Formula, Space group, System, Method, Remark, Result, experiment
La4AlGa3, Cm, "+2% biaxial strain in the (001) plane, other dimensions held", r2SCAN, -, "near-Fermi-level density of states (DOS, window half-width ≈ 0.2 eV) 0.832 states/eV per atom; strain energy per atom 7.525 meV per atom; average in-plane stress (tensile positive) 2.061 GPa", -
Au2BaS3SeSi, "P1, no. 1", -, r2SCAN, -, lowest zone-center optical phonon frequency (negative if imaginary) 33.37 cm-1; mean electronic dielectric constant ε_∞ 5.864; orientationally averaged refractive index in the long-wavelength limit 2.422, -
Cu2HgSiS2Se2, Fmm2, -, HSE06, -, calculated smallest valence-to-conduction band gap at the same k-point 1.351 eV; harmonic mean of the directional hole effective masses 0.383 m0, -
Bi3Cs2RbSSe3Te2, "P1, no. 1", -, WC, -, electron band mass 0.17 m0, -
GaHg3Sr, "I4mm, no. 107", lattice fixed to that of SrZn3Ga, r2SCAN, without LO-TO splitting, highest optical phonon frequency at Γ 282 cm-1, -
Lu3ScS3O4, Amm2, -, MACE-MPA-0+D3(BJ) (machine-learned potential), -, E_f -3.1 eV/atom, -
L12 Co3Ti, "Pm-3m, no. 221", +0.75% (001) biaxial strain, r2SCAN, doubtful, net magnetic moment μ 0.7 Bohr magnetons per atom, -
SrPtGe3, I4mm, -, MS2, doubtful: it includes the strain energy of another functional's geometry, E_f -0.7 eV/atom, -
Ni2Si2V, "I4/mmm, no. 139", -, HSE06, -, lowest zone-center optical phonon frequency (negative if imaginary) 131.6 cm-1, -
zinc selenide, "P3m1, no. 156", +1% (0001) biaxial strain, r2SCAN, -, lattice strain perpendicular to the (0001) planes -0.592 %, -
Ca2Si3, "Immm, no. 71", -, r2SCAN, -, volumetric mass density 2.615 g/cm³; average nearest-neighbor distance 2.714 Å; cell parameter a 4.008 Å; unit-cell edge length b 5.747 Å; c 9.064 Å; mean radius of the first coordination shell around the silicon site 2.567 Å, -
Be2Zr, "P6/mmm, no. 191", -, PBEsol, -, E_f -0.2 eV/atom, -
Cd2CsKOSe2, "Cm, no. 8", -, PBEsol, -, bulk elastic modulus 23 GPa, -
As2Cs5Cu, "R-3m, no. 166", -, r2SCAN, -, E_f -0.4 eV/atom, -
F6FeTa, "Fm-3m, no. 225", "ε_[001] = +2%, uniaxial", WC, -, "near-Fermi-level density of states (DOS, window half-width ≈ 0.2 eV) 0.598 states/eV per atom; spin polarization P close to the Fermi level -100 %; maximum site-projected spin moment 3.177 Bohr magnetons", -
silica, "Pbca, no. 61", -, r2SCAN, -, lowest zone-center optical phonon frequency (negative if imaginary) 213.6 cm-1; mean electronic dielectric constant ε_∞ 3.205; orientationally averaged refractive index in the long-wavelength limit 1.790, "SiO2 (amorphous): electronic permittivity = 2.25; SiO2 (quartz, P3121): refractive index = 1.544 (optical frequencies)"